DFT results

When iodine at the selenium position (I_Se) (site 1 of 2) in Mo2S3Se (R3m) (1 out of 6) is calculated with rVV10 (remark: doubtful: it relaxed to a cell whose proportions differ from the given one's by over 8%), the total spin moment per cell is 0.625 μB and the largest atomic spin magnetic moment is 0.104 μB.
We ran GAM on the neutral platinum vacancy (V_Pt) in Ta2PtAl3 (R-3m) (24-atom supercell) and found that its electronic DOS in a window of about ±0.4 eV centered on the Fermi energy is 0.525 states/eV per atom.
We ran DFT (PBEsol) on the Sc2AlN3(100) surface (P21/m) (film thickness 16.0 Å) and found that its work function φ is 3.53 eV.
When a two-dimensional structure of ZrSn2S4Se2 (C2/m) (2-layer-thick film) is calculated with r²SCAN+rVV10, the IP is 6.62 eV.
When the TiPtSi2(100) surface (Pmn21) (film thickness 6.0 Å) is calculated with DFT (PBEsol), the electronic DOS in a window of about ±0.2 eV centered on the Fermi energy is 0.622 states/eV per atom.
We ran DFT (r2SCAN) on a neutral aluminum interstitial (Al_i) in In3AlP2Sb2 (Fmm2) (32-atom supercell) and found that its maximum atomic displacement in the host lattice is 0.838 angstrom.
We ran DFT (PBEsol) on tellurium at the sulfur position (Te_S) in famatinite Cu3SbS4 (I-42m) (1 out of 16) and found that its electronic DOS in a window of about ±0.4 eV centered on the Fermi energy is 0.366 states/eV per atom.
We ran DFT (r2SCAN) on gold at the magnesium position (Au_Mg) in MgC2 (P42/mnm) (6.25% Au doping) and found that its total spin moment per cell is 1 μB and its largest atomic spin magnetic moment is 0.366 μB.
When a (101) thin film of Th2Ge (about 12 Å thick, with tin in place of the outermost germanium) is calculated with SG4, the electronic DOS in a window of about ±0.2 eV centered on the Fermi energy is 1.099 states/eV per atom.
We ran optB88-vdW on the (001) surface of Au6CuIn2 (P42/mnm) (6.0 Å film) and found that its work function φ is 4.92 eV.
We ran r²SCAN+SOC on Pt8Ga (I4/mmm) and found that its electronic DOS in a window of about ±0.4 eV centered on the Fermi energy is 0.896 states/eV per atom.
We ran r²SCAN+SOC on the (100) surface of SnTe3 (P4/nmm) (8.8 Å film) and found that its calculated E_g is 0.00 eV.
When a rhenium substitutional (Re_Pd) in face-centered cubic Pd (12.5% Re doping) is calculated with HISS (remark: doubtful), the total spin moment per cell is 2.284 μB.
When indium at the gallium position (In_Ga) in YPd8Ga4 (C2/m) (1 out of 8) is calculated with hybrid DFT (HSE06), the electronic DOS in a window of about ±0.4 eV centered on the Fermi energy is 0.330 states/eV per atom.
We ran hybrid DFT (HSE06) on the (001) surface of SnGe2 (Cmcm) (3.4 Å film, hydrogen-capped) and found that its calculated lowest direct band-gap energy E_dir is 0.669 eV.
When Na2RaSnSe4 (I-42m) is calculated with hybrid DFT (HSE06), the directional harmonic mean hole mass ⟨1/m_h*⟩⁻¹ is 1.043 m0.